When TaU2C3 [R-3m, No. 166] is calculated with DFT-r2SCAN, the ΔEf is -0.5 eV per atom.

We ran DFT-r2SCAN on Zr2EuSrO6 [Cmmm, No. 65] and found that its ΔEf is -3.6 eV per atom.

We ran r²SCAN+U on Ni2Co2O5 [C2/m] and found that its ΔEf is -1.1 eV per atom.

When EuMn2Sb2 [P-3m1] is calculated with DFT-r2SCAN, the ΔEf is -0.7 eV per atom.

We ran DFT-r2SCAN on Os2W8C7 [R-3m, No. 166] and found that its ΔEf is -0.1 eV per atom.

We ran r²SCAN+U on cobalt metastannate (CoSnO3) [R3c, No. 161] and found that its ΔEf is -1.7 eV per atom.

We ran DFT-PBE on GaMg2Li [Fm-3m, No. 225] and found that its ΔEf is -0.2 eV per atom.

When Mo3S4 [Amm2, No. 38] is calculated with DFT-r2SCAN, the ΔEf is -0.7 eV per atom.

When AgCs2Sb [Cmcm, No. 63] is calculated with DFT-r2SCAN, the ΔEf is -0.5 eV per atom.

Experimentally, NaOH (rhombic, Cmcm) has a formation enthalpy of -425 kJ/mol, or -1.47 eV/atom (298 K). When sodium hydroxide (NaOH) [Amm2, No. 38] is calculated with r²SCAN+rVV10, the ΔEf is -1.4 eV per atom.

We ran DFT-r2SCAN on AuPt [P63mc, No. 186] and found that its ΔEf is 0.0 eV per atom.

When CuLuTe2 [P21/m, No. 11] is calculated with DFT-r2SCAN, the ΔEf is -1.0 eV per atom.

Measurements on NaAlH4 (I41/a) find a formation enthalpy of -27 kcal/mol (298 K). We ran DFT-HSE06 on sodium aluminium hydride (NaAlH4) [I41/a, No. 88] and found that its ΔEf is -0.2 eV per atom.

We ran DFT-r2SCAN on Cd2NiCa6 [Immm, No. 71] and found that its ΔEf is -0.2 eV per atom.

We ran r²SCAN+U on Mn2FeCl6 [C2/m] and found that its ΔEf is -1.5 eV per atom.

When Mn7Rh2 [C2/m] is calculated with DFT-r2SCAN, the ΔEf is -0.3 eV per atom.